Simulation summary

Compound  Symmetry  Method  Electron MFP at 300 K (r²SCAN, incl. SOC correction if any) [nm]  r2SCAN electron-phonon resistivity at 300 K, SOC-corrected where applicable [micro-ohm cm]  Electrical resistivity of a square nanowire 8 nm wide at 300 K (r2SCAN, with any SOC correction) [micro-ohm cm]  r2SCAN Drude scattering time τ of electrons at 300 K, including any SOC correction [fs]  ρ<sub>max</sub>/ρ<sub>min</sub> over crystal directions  Phonon-limited electrical resistivity at 300 K in the lowest-resistivity direction [micro-ohm cm]
LaPt<sub>5</sub>  P6/mmm, #191  the Boltzmann equation for a metal (on r2SCAN's electron-phonon coupling, with PBEsol's spin-orbit correction)  4.3  32.73  25.4  8.8  2.40  20.01